DFT results

When EuAu$_5$ (P6/mmm) is calculated with DFT-r2SCAN, the mean Bader basin volume (Eu) is 20.5 Å³ and the mean Bader basin volume (Au) is 21.1 Å³.
We ran DFT-r2SCAN on NaRhF5 (C2/c) and found that its mean Bader basin volume (Na) is 8.2 Å³, its mean Bader basin volume (Rh) is 10.8 Å³ and its mean Bader basin volume (F) is 16.0 Å³.
We ran r²SCAN+U+rVV10 on RbCu$_4$Cl$_7$ (Pmn2$_1$) and found that its mean Bader basin volume (Rb) is 28.5 Å³, its mean Bader basin volume (Cu) is 13.2 Å³ and its mean Bader basin volume (Cl) is 27.6 Å³.
We ran DFT-r2SCAN on Sc$_3$PtGa$_3$ (C2/m) and found that its mean Bader basin volume (Sc) is 12.2 Å³, its mean Bader basin volume (Pt) is 26.6 Å³ and its mean Bader basin volume (Ga) is 23.3 Å³.
When C$_6$H$_{10}$N$_3$O$_{11}$P$_2$Tb (C2/c) is calculated with r²SCAN+rVV10, the mean Bader basin volume (Tb) is 13.2 Å³, the mean Bader basin volume (C) is 7.7 Å³, the mean Bader basin volume (P) is 3.5 Å³, the mean Bader basin volume (O) is 16.2 Å³, the mean Bader basin volume (N) is 9.1 Å³ and the mean Bader basin volume (H) is 5.0 Å³.
We ran DFT-r2SCAN on Sr$_2$CeTa$_2$N$_6$ (I4/mmm) and found that its mean Bader basin volume (Sr) is 17.5 Å³, its mean Bader basin volume (Ce) is 15.5 Å³, its mean Bader basin volume (Ta) is 11.0 Å³ and its mean Bader basin volume (N) is 15.2 Å³.
When NH4AgMoS4 (I-4) is calculated with r²SCAN+rVV10, the mean Bader basin volume (Ag) is 20.7 Å³, the mean Bader basin volume (Mo) is 13.8 Å³, the mean Bader basin volume (N) is 15.8 Å³, the mean Bader basin volume (H) is 3.1 Å³ and the mean Bader basin volume (S) is 29.3 Å³.
We ran DFT-r2SCAN on BaZn(SeO$_3$)$_2$ (P2$_1$/c) and found that its mean Bader basin volume (Ba) is 24.7 Å³, its mean Bader basin volume (Zn) is 10.4 Å³, its mean Bader basin volume (Se) is 17.0 Å³ and its mean Bader basin volume (O) is 15.8 Å³.
We ran DFT-r2SCAN on GaF3 (R-3c) and found that its mean Bader basin volume (Ga) is 6.4 Å³ and its mean Bader basin volume (F) is 13.2 Å³.
We ran DFT-r2SCAN on LaFe$_4$Zn$_8$ (I4/mmm) and found that its mean Bader basin volume (La) is 21.2 Å³, its mean Bader basin volume (Fe) is 13.8 Å³ and its mean Bader basin volume (Zn) is 15.1 Å³.
When TaRuRhPd (Pmmm) is calculated with DFT-r2SCAN, the mean Bader basin volume (Ta) is 12.4 Å³, the mean Bader basin volume (Ru) is 15.5 Å³, the mean Bader basin volume (Rh) is 15.5 Å³ and the mean Bader basin volume (Pd) is 15.2 Å³.
We ran DFT-r2SCAN on ScRh3Zn2 (P-3m1) and found that its mean Bader basin volume (Sc) is 9.2 Å³, its mean Bader basin volume (Rh) is 17.9 Å³ and its mean Bader basin volume (Zn) is 11.3 Å³.
We ran r²SCAN+rVV10 on SrYAgBr$_6$ (P$\bar{3}$1c) and found that its mean Bader basin volume (Ag) is 19.9 Å³, its mean Bader basin volume (Sr) is 19.8 Å³, its mean Bader basin volume (Y) is 14.7 Å³ and its mean Bader basin volume (Br) is 39.4 Å³.
We ran DFT-r2SCAN on SrMnSbF (P4/nmm) and found that its mean Bader basin volume (Sr) is 18.3 Å³, its mean Bader basin volume (Mn) is 15.8 Å³, its mean Bader basin volume (Sb) is 39.5 Å³ and its mean Bader basin volume (F) is 14.8 Å³.
We ran DFT-r2SCAN on CuAgAu$_4$ (Cmmm) and found that its mean Bader basin volume (Cu) is 11.9 Å³, its mean Bader basin volume (Ag) is 14.8 Å³ and its mean Bader basin volume (Au) is 18.4 Å³.
We ran DFT-r2SCAN on Y$_3$Ga (Immm) and found that its mean Bader basin volume (Y) is 23.1 Å³ and its mean Bader basin volume (Ga) is 36.8 Å³.
When MgPd$_5$In$_4$ (P4/mmm) is calculated with DFT-r2SCAN, the mean Bader basin volume (Mg) is 5.7 Å³, the mean Bader basin volume (Pd) is 20.0 Å³ and the mean Bader basin volume (In) is 16.4 Å³.
We ran r²SCAN+U on Ni(VO)$_2$(PO$_4$)$_2$ (P2$_1$/c) and found that its mean Bader basin volume (Ni) is 8.9 Å³, its mean Bader basin volume (V) is 7.2 Å³, its mean Bader basin volume (P) is 2.7 Å³ and its mean Bader basin volume (O) is 14.0 Å³.
We ran DFT-r2SCAN on Pd12PtAu3 (P4/mmm) and found that its mean Bader basin volume (Pd) is 14.9 Å³, its mean Bader basin volume (Pt) is 16.9 Å³ and its mean Bader basin volume (Au) is 17.2 Å³.
We ran DFT-r2SCAN on Ca$_5$Y$_3$S$_8$ (R$\bar{3}$m) and found that its mean Bader basin volume (Ca) is 13.2 Å³, its mean Bader basin volume (Y) is 15.4 Å³ and its mean Bader basin volume (S) is 30.2 Å³.
We ran DFT-r2SCAN on CeMg$_2$Ni$_9$ (R$\bar{3}$m) and found that its mean Bader basin volume (Ce) is 17.8 Å³, its mean Bader basin volume (Mg) is 5.7 Å³ and its mean Bader basin volume (Ni) is 14.2 Å³.
We ran DFT-r2SCAN on WNi$_6$Zn (P4/mmm) and found that its mean Bader basin volume (W) is 13.1 Å³, its mean Bader basin volume (Ni) is 11.1 Å³ and its mean Bader basin volume (Zn) is 10.7 Å³.
When TlNdS2 (R-3m) is calculated with r²SCAN+rVV10, the mean Bader basin volume (Tl) is 30.4 Å³, the mean Bader basin volume (Nd) is 19.2 Å³ and the mean Bader basin volume (S) is 30.5 Å³.
When Cu6Zn3Al (P21/m) is calculated with DFT-r2SCAN, the mean Bader basin volume (Cu) is 13.2 Å³, the mean Bader basin volume (Zn) is 12.2 Å³ and the mean Bader basin volume (Al) is 7.7 Å³.